Calculated properties

Within GW (G₀W₀@PBEsol), CuInSi2O6 (space group R3, rhombohedral) is found to have a computed smallest direct gap of 2.104 eV.